Computed values

r2SCAN predicts that zinc-blende BP (F-43m) (-1% uniaxial strain along [110]) has a theoretical density of 2.996 g cm⁻³, a ⟨d_NN⟩ of 1.955 angstrom, a smallest first-neighbour distance of boron of 1.955 angstrom, a first-shell B bond distance (max.) of 1.964 angstrom and a mean ε_trans of 0.105 %. Experiment gives unstrained BP (F-43m) a density of 2.9 g/cm³.
SevenNet-0 (machine-learned potential) gives tetragonal Cr1 Nb8 (No. 139) a minimum optical phonon frequency ω_min at the Γ point (imaginary modes negative) of 40.06 cm^-1.